Computed values

r2SCAN+U run on TlCo4NbO7 (space group P63mc) finished: density = 6.50 g/cm³
DFT (r2SCAN) run on ZnCuSi (space group No. 194) finished: density = 6.09 g/cm³, energy above competing phases = 341 meV/atom, cohesive energy = 3.08 eV/atom, states at Fermi level = 0.30 per eV per atom
r2SCAN+rVV10 run on strontium cyanamide (space group No. 62) finished: density = 3.18 g/cm³, energy above competing phases = -394 meV/atom, cohesive energy = 5.82 eV/atom
DFT (r2SCAN) run on Er2Hg3Ga (space group P3m1) finished: density = 12.19 g/cm³, energy above competing phases = 27 meV/atom, states at Fermi level = 0.40 per eV per atom
r2SCAN+rVV10 run on phosphorus trifluoride (space group No. 8) finished: density = 2.31 g/cm³, energy above competing phases = 32 meV/atom, cohesive energy = 4.04 eV/atom
DFT (r2SCAN) run on alumina (space group No. 33) finished: density = 3.77 g/cm³, energy above competing phases = 25 meV/atom, cohesive energy = 6.42 eV/atom [experiment: density = 3.72 g/cm³ (κ); Al2O3 (phase not stated): cohesive energy = 3076 kJ/mol (298 K, standard enthalpy of atomisation)]
DFT (r2SCAN) run on Hg₂Si₃O₈ (space group No. 14) finished: density = 4.47 g/cm³, energy above competing phases = 59 meV/atom, cohesive energy = 5.05 eV/atom
r2SCAN+rVV10 run on Cs4CdZnSn2 (space group P42/m) finished: density = 4.36 g/cm³, energy above competing phases = 48 meV/atom, cohesive energy = 1.87 eV/atom
DFT (r2SCAN) run on lanthanum heptatantalate (space group No. 188) finished: density = 8.40 g/cm³, energy above competing phases = -14 meV/atom, cohesive energy = 7.42 eV/atom
DFT (r2SCAN) run on ReRu2Al3Ge2 (space group P-4n2) finished: density = 8.51 g/cm³, energy above competing phases = 210 meV/atom, cohesive energy = 5.12 eV/atom, states at Fermi level = 0.79 per eV per atom
DFT (r2SCAN) run on SnSrSe₂ (space group No. 123) finished: density = 5.19 g/cm³, cohesive energy = 3.91 eV/atom
DFT (r2SCAN) run on CoAlB₂O₆ (space group No. 155), non-spin-polarized finished: density = 4.30 g/cm³, cohesive energy = 6.19 eV/atom